First-principles data

With hybrid DFT (HSE06), we obtain for a (101) film of RhAu4 (about 10 Å thick ({531} on the underlying cubic axes), with Ag for the outermost Au) a calculated energy gap of 0.00 eV.
With DFT-PBEsol, we obtain for La2IrRhB2N2 (No. 115) a bulk elastic modulus of 190 GPa.